First-principles data

formula & case & theory & remark & result \\
\hline
gaseous Y(tBu)Cl2 & name: (tert-butyl)dichloroyttrium & ωB97M-V//ωB97X-D3(BJ) & - & C 2p share of the orbital emptied by vertical ionization 60 %; H 1s share of the orbital emptied by vertical ionization 16 %; Y 4d share of the orbital emptied by vertical ionization 11 %; share of the orbital emptied by vertical ionization that lies outside the free atoms' occupied shells 5 %; root-mean-square radius of the orbital emptied by vertical ionization 1.7 Å \\
Ti at the Σ11 (113)[1-10] symmetric tilt grain boundary in fcc Ir & one solute atom per 0.86 nm² & DFT-r2SCAN & not checked against measurements & free-surface segregation energy from a substitutional site in bulk Ir (negative if bound) (solute at its most stable site on either fracture surface) -0.13 eV \\
adsorbate-free monoclinic HfO$_2$(001) surface & ordered monolayer of the phosphonic acid C10H6F17O3P (R-PO(OH)2 → RPO3H* + H*, R = 1H,1H,2H,2H-perfluorodecyl, H* on a surface anion), 1.9 × 10¹⁴ molecules/cm², 1 per cell & r²SCAN+rVV10 on rev-vdW-DF2 geometries & this kind of calculation missed its lab check; such changes were mostly too negative; protons moved, so the layer isn't quite the equation's product; includes a rearrangement of the surface; the reference surface relaxed to a lower form & change in work function on coating (the step in the vacuum level, with no band bending) -0.80 eV \\
dried amorphous SiO$_2$ with 1.4 × 10¹⁴ free OH/cm² and strained, exposed surface Si & tricarbonyl(trimethylenemethane)ruthenium adsorbed, lateral cell area: 1.45 nm² & transition-state theory on HSE06-D3(BJ)//r²SCAN+rVV10 & not checked against measurements; one patch of a glass that a learned potential made; the slab has a lower form & Arrhenius activation energy of molecular desorption (250 °C) 0.66 eV; log10 of the rate constant of molecular desorption in s⁻¹ (150 °C) 9.8; log10 of the rate constant of molecular desorption in s⁻¹ (250 °C) 11.3; log10 of the rate constant of molecular desorption in s⁻¹ (350 °C) 12.3; log10 of the rate constant of molecular desorption in s⁻¹ (450 °C) 13.0 \\